RuNi₂Si₆ (P3̄m1, No. 164) was studied in PBEsol, where its density of states within about 0.2 eV of the Fermi energy equals 0.258 states/eV per atom. Within LDA, CrSi₄NbN₆ (P3̄m1, No. 164) (remark: doubtful: it includes the strain energy of another functional's geometry) is found to have a ΔHf of -0.84 eV/atom. LaIr₅ (P6/mmm, No. 191) (on the lattice of LaCu5) was studied in r2SCAN, where its mean nearest-neighbour (NN) spacing equals 2.596 Å and its Ir-site bond distance averaged over the first neighbor shell equals 2.539 Å. Within MS2, Re2Al (I4/mmm) is found to have a density of states within about 0.2 eV of the Fermi energy of 0.444 states/eV per atom and a Fermi velocity averaged over the Fermi surface of 4.900 10⁵ m/s.